{"compound": "LiAg₃I₄", "space_group": "I4̄2m", "system": "+2% biaxial strain in the (001) plane", "method": "DFT (PBEsol)", "energy relative to the unstrained cell [meV/atom]": 1.331, "mean in-plane stress, positive in tension [GPa]": 0.322}
{"compound": "In₃Al₂AsSb₄", "space_group": "R3m", "system": "-1.5% biaxial strain in the (0001) plane, other dimensions held", "method": "r2SCAN+D4", "energy relative to the unstrained cell [meV/atom]": 5.671, "mean in-plane stress, positive in tension [GPa]": -2.019}
{"compound": "Mg₂Hg₂S₃Se", "space_group": "R3m", "system": "-3% biaxial strain in the (11-20) plane, other dimensions held", "method": "DFT (PBEsol)", "energy relative to the unstrained cell [meV/atom]": 17.74, "mean in-plane stress, positive in tension [GPa]": -4.029}
{"compound": "rock-salt SrO", "space_group": "Fm-3m", "system": "+1.5% uniaxial strain along [001]", "method": "DFT (PBEsol)", "energy relative to the unstrained cell [meV/atom]": 1.757, "uniaxial stress, positive in tension [GPa]": 2.237}